Calculated properties

Cd2SSe (P3m1), (11-20) surface, 8.6 Å film by PET-OMAD-S (machine-learned potential) → surface energy γ 0.32 J/m^2